First-principles data

Compound; Space group; Theory; Result
K₂TiOF₄; P4/mmm; r²SCAN; ΔHf -3.36 eV atom⁻¹
cubic Laves phase HfZn₂; -; r²SCAN; "maximum local magnetic moment 0.61 Bohr magnetons; magnetization 0.25 T; abs(P(EF)) 5 %; energy change from FM to the most stable non-FM ordering 40 meV per magnetic atom"
ScOI; C2/m; r2SCAN+rVV10; "lowest optical phonon frequency ω_opt(Γ) 24 cm⁻¹; highest zone-centre vibrational frequency including the LO shift 617 cm⁻¹"
Cu2C6N5H4Br; Cc; r2SCAN+rVV10; "maximum Brillouin figure of merit n⁷p²/(ρv) 1640.5 10⁻⁹ m² s/kg; pressure derivative of the average refractive index (dn/dP) 44.98 10⁻³ per GPa; max. stress optical coefficient (SOC) 25 per TPa; max. AOFM for longitudinal acoustic waves 72.38 10⁻¹⁵ s³/kg"